A complex of a La dopant on a Hf site and a Zr dopant on a Hf site (LaHf–ZrHf) in monoclinic hafnium dioxide [P2₁/c] (charge +2, spin 3/2, about C1 symmetry, nucleus: O with 2 Hf at 2.05 to 2.11 Å, 1 O at 2.10 Å and 1 La at 2.34 Å, 6.03 Å from the atom with the most spin) was studied in r²SCAN on HSE06 geometries (remark: in a test radical the isotropic part was over 25% off the all-electron value), where its isotropic ¹⁷O hyperfine coupling a equals -26.0 MHz and its axial ¹⁷O hyperfine coupling b (A∥ = a + 2b) equals -25.6 MHz.

Cr on Al's site in alpha-Al2O3 [R-3c] (charge +2, spin 1/2, about C1 symmetry, nucleus: O with 1 Cr at 1.82 Å and 3 Al at 1.92 to 2.07 Å, 1.82 Å from the atom with the most spin) was studied in PBEsol on HSE06 geometries, where its isotropic ¹⁷O hyperfine coupling a equals 0.83 MHz, its axial ¹⁷O hyperfine coupling b (A∥ = a + 2b) equals -11.9 MHz and its net spin on the atom (in its Voronoi cell) equals 0.049 electrons.